Simulation summary

Ca6Cu6As3PSb2 (space group P-6) by DFT-r2SCAN → formation energy -0.81 eV per atom
CaMg4Sn3 (space group P4/mmm) by PET-MAD-S 1.6 (machine-learned potential) → formation energy -0.37 eV per atom